DFT results

MACE-MPA-0+D3(BJ) (machine-learned potential) predicts that tetragonal BaSrTiSnO$_{6}$ [I-4] has an elastic Debye temperature of 545.0 K.
MACE-MPA-0 (machine-learned potential) predicts that monoclinic ScInGaAlO$_{6}$ [Cm] has an elastic Debye temperature of 339.8 K.
DFT-PBE gives monoclinic HfZrN$_{2}$ [C2/m] an elastic Debye temperature of 550.0 K.
DFT-PBE gives Ag2BrCl [P4/mmm] an elastic Debye temperature of 137.0 K.